Computed values

Formula; Space group; Case; Method; Remark; Electron band mass [mₑ]; experimental value
Zn5S4Se; R3m; uniaxial strain ∥ [1-100]: +0.5%; DFT (PBEsol); -; 0.15; -
wurtzite BP; P63mc; +0.5% biaxial strain in the (0001) plane; DFT (PBE); doubtful; 0.36; unstrained BP (zincblende, F-43m): electron mass 0.67 m_e (300 K)
BiSbTe3; -; sheet; DFT (PBE); -; 0.09; -
TiSi2O6; C222; -; RPBE+U; doubtful; 3.84; -
CdSnSi2O7; C2; -0.75% biaxial strain parallel to (001); DFT (PBE); -; 0.36; -
Ba2YNbO6; Fm-3m; +1.5% biaxial strain in the (001) plane, other dimensions held; r2SCAN meta-GGA; doubtful; 0.74; -
CsLiNb2O6; R32; -; DFT (PBEsol); -; 0.39; -
HfZrS4; P2/m; +2% biaxial strain parallel to (100); DFT (PBEsol); doubtful; 0.65; -
Al4Te2SeS; Pm; -; DFT-LDA; -; 0.58; -
Sc2In2GaN5; R3m; +3% axial strain along [0001] at fixed cross-section; r2SCAN meta-GGA; -; 0.38; -
SnCSi2O8; C2; -1.5% biaxial strain parallel to (001); DFT (PBEsol); -; 0.67; -
AlGa2N3; Cc; uniaxial strain ∥ [100]: -1.5%; DFT (PBEsol); -; 0.22; -